| Compound | Space group | Case | Theory | Remark | Result |
|---|---|---|---|---|---|
| BaSrLa2I10 | C2 | - | DFT-r2SCAN | doubtful: the cell and its end members may not have kept one structure | energy of mixing from BaLaI5 and SrLaI5 in the C2/c structure 1.085 meV/atom |
| La6Cd3In | Pmm2 | - | PET-MAD-S 1.6 (machine-learned potential) | - | bulk modulus 46 GPa |
| CaHfSiO5 | C2/c | - | SevenNet-0+D3(BJ) (machine-learned potential) | - | energy of formation -3.3 eV per atom |
| vanadium(IV) telluride (VTe2) | P-3m1 | fixed SnTe2 cell | rVV10 | - | density of states within about 0.2 eV of the Fermi level 1.778 states/eV per atom; mean Fermi velocity 1.922 10⁵ m/s; spin polarisation near the Fermi level 68.62 %; largest spin moment on one atom 1.996 μB |
| Zr3As4 | I-43d | - | DFT-r2SCAN | - | volume 19 Å³ per atom |
| CaNiCuSi | P6_3mc | - | DFT-HSE06 | doubtful: it includes the strain energy of another functional's geometry | energy of formation -0.4 eV per atom |
| LaLu2Y3Bi6 | C2/m | - | DFT-r2SCAN | - | density 8.713 g/cm³; mean distance to the nearest neighbour 3.137 Å; lattice constant a 7.764 Å; lattice constant b 13.46 Å; lattice constant c 7.777 Å; β of the conventional cell 109.5 ° |
| Ni2AgSb | Fm-3m | - | MACE-MPA-0 (machine-learned potential) | - | bulk modulus 119 GPa |